Calculated properties

Task: estimate the DFT-PBEsol result for a (010) film of Sc₃In₂Se₆ (approximately 12 Å thick, indexed in the ordered unit cell, with Al on the outermost In sites).
Answer: mean distance to the closest neighbouring atom 2.639 Å, height difference Δz between the highest and lowest atoms 9.668 Å and distance from a substituent to the closest unsubstituted atom of the slab 2.798 Å

Task: estimate the DFT-r2SCAN result for Rb₅Co₂O₄ [P1̄].
Answer: max. atomic spin moment ms 2.345 Bohr magnetons

Task: estimate the r2SCAN+D3(BJ)-ATM result for the point defect Sb(W) (site 2 of 2) in ordered NbWS₃.₅Te₀.₅ [P3m1] (1 out of 6).
Answer: density of states N(E) averaged over approximately EF ± 0.4 eV 0.480 states/eV per atom

Q: What does WC give for ordered Ba₀.₅Sr₀.₅ [I4₁/amd]?
A: The V/N is 51 Å³ per atom.

Q: What does DFT (LDA) give for the point defect In(Hf) in HfSnO₄ [I4̄m2] (1 out of 5)?
A: The computed largest Eg near the Fermi energy is 2.834 eV and the computed energy gap between occupied and unoccupied states is 0.000 eV.

Q: What does DFT-HSE06 give for ordered CsRb₂Au₃Sb₀.₅As₁.₅ [Pm]?
A: The computed bandgap is 1.7 eV.

Task: estimate the DFT-PBEsol result for the point defect Pb(Si) in NpNi₂Si₂ [I4/mmm] (1 out of 16).
Answer: lattice parameter a 3.912 Å, lattice constant c 9.646 Å, average distance from the dopant site to its 5 nearest neighbors 2.575 Å and atomic volume change ΔΩ/Ω0 2.589 %

Q: What does DFT-HSE06 give for the point defect Te(Se) (5-fold site) in CaY₂Se₄ [P2/m] (1 out of 16)?
A: The computed largest Eg near the Fermi energy is 1.966 eV and the computed energy gap between occupied and unoccupied states is 1.966 eV.

Q: What does DFT-PBEsol give for TaNbCu₃Al₃ [P4mm]?
A: The density of states N(E) averaged over approximately EF ± 0.4 eV is 0.551 states/eV per atom.

Q: What does DFT-HSE06 give for the (001) surface of Ti5In6 [Immm] (19.8 Å film)?
A: The density of states N(E) averaged over approximately EF ± 0.2 eV is 0.504 states/eV per atom.

Task: estimate the SOGGA11 result for the neutral point defect V(Si) (site 1 of 3) in SnSi₅Ge₆ [P2] (24-atom cell, μi = μi(pure element)).
Answer: E_f 1.4 eV

Q: What does r2SCAN+SOC give for the (0001) facet of Nb₂W₅ [R3̄m] (12.9 Å slab)?
A: The specific surface energy is 3.7 J m-2.

Task: estimate the PET-OMAD-S+D3(BJ) (machine-learned potential) result for a sheet of HfSn₂PtSe₈ [Cm] (2-layer stack).
Answer: cleavage energy Ecl 0.7 J m-2

Q: What does DFT (LDA) give for the (110) facet of Co₂Pt [I4/mmm] (9.3 Å slab)?
A: The electron work function is 5.4 eV.

Q: What does DD-RSH-CAM give for RbCa2Cl5 [Immm]?
A: The computed largest Eg near the Fermi energy is 8.153 eV and the computed energy gap between occupied and unoccupied states is 8.153 eV.

Task: estimate the DFT-r2SCAN result for the (100) facet of YTaN₂O [Pnma] (8.5 Å slab).
Answer: ionization potential 5.4 eV

Q: What does MACE-MPA-0 (machine-learned potential) give for MgNi₆As₃P [P6̄m2]?
A: The V/N is 13 Å³ per atom.

Task: estimate the DFT-PBEsol result for BaMn₂PAs [I4mm].
Answer: spin polarization near the Fermi level -28.19 % and max. atomic spin moment ms 1.552 Bohr magnetons

Task: estimate the r2SCAN+rVV10 result for the point defect Cl(Se) (site 5 of 5) in NbW₃Se₅Te₃ [P1] (1 out of 10).
Answer: lattice parameter a 3.414 Å, lattice parameter b 5.919 Å, lattice constant c 13.90 Å, average distance from the dopant site to its 3 nearest neighbors 2.527 Å and atomic volume change ΔΩ/Ω0 -0.665 %

Task: estimate the r2SCAN+D3(BJ)-ATM result for the (112̄0) facet of CdIn₄Sb₄S [R3m] (9.1 Å slab).
Answer: computed bandgap 1.2 eV

Task: estimate the DFT-HSE06 result for ordered Sn₀.₂Ge₀.₈S₀.₂Te₀.₈ [Cm].
Answer: computed bandgap 0.6 eV

Task: estimate the DFT-r2SCAN result for HfV [Pm3̄m].
Answer: density of states N(E) averaged over approximately EF ± 0.4 eV 0.686 states/eV per atom, spin polarization near the Fermi level -49.68 %, Voigt–Reuss–Hill shear modulus 79.42 GPa, Hill-averaged Young's modulus 194.4 GPa, max. atomic spin moment ms 2.171 Bohr magnetons and mixing energy relative to V and Hf in the Im3̄m structure -114.9 meV per atom

Q: What does DFT-r2SCAN give for YInSe₂ [R3̄m]?
A: The V/N is 29 Å³ per atom.

Task: estimate the HSE12s+SOC result for the (001) surface of Ta2MoO6 [P42/mnm] (17.0 Å film) (remark: doubtful: the cell isn't fully relaxed).
Answer: specific surface energy 2.5 J m-2

Q: What does SCAN+rVV10 give for the neutral point defect V(Ir) in NbFeIrAl [F4̄3m] (32-atom cell, μi = μi(pure element)) (remark: doubtful: it includes the strain energy of another functional's geometry)?
A: The E_f is 3.3 eV.

Task: estimate the DFT-r2SCAN result for the point defect N(O) in a sheet of H₂P₂ZrO₆ (1 out of 18).
Answer: energy of substitution 5.2 eV

Q: What does optPBE-vdW give for the neutral point defect V(Ni) (site 2 of 4) in Ca₃LaNi₈ [R3m] (36-atom cell, μi = μi(pure element)) (remark: doubtful: it includes the strain energy of another functional's geometry)?
A: The E_f is 1.5 eV.

Task: estimate the HSEsol result for a sheet of ordered InSiTe₂.₅S₀.₅ (remark: doubtful: it includes the strain energy of another functional's geometry).
Answer: mixing energy relative to isostructural InSiTe₃ and InSiS₃ sheets 13.11 meV per atom

Q: What does DFT-r2SCAN give for the (101̄0) facet of Ni₂AgIn [P3̄m1] (10.2 Å slab)?
A: The density of states N(E) averaged over approximately EF ± 0.2 eV is 0.641 states/eV per atom.

Task: estimate the DFT-PBEsol result for the (111) facet of Ni₈N [Fm3̄m] (8.2 Å slab).
Answer: total magnetic moment per atom 0.3 μB per atom

Q: What does DFT-r2SCAN give for WRh [Pmma]?
A: The lattice parameter a is 4.432 Å, the lattice parameter b is 2.746 Å, the lattice constant c is 4.826 Å, the crystallographic density Dx is 16.21 g/cm³, the mean distance to the closest neighbouring atom is 2.709 Å and the closest atom–atom distance is 2.709 Å.

Q: What does DFT-r2SCAN give for the point defect Zr(Bi) in AgP₂BiS₆ [P1̄] (1 out of 4)?
A: The cell spin magnetic moment is 1 Bohr magnetons and the max. atomic spin moment ms is 0.517 Bohr magnetons.